Simulation summary

- CrOs3 [Pm-3m]: r2SCAN meta-GGA volume 13.7 Å³/atom
- tetragonal MnZn$_{3}$S$_{4}$ [P$\bar{4}$m2]: r2SCAN meta-GGA bulk modulus 73 GPa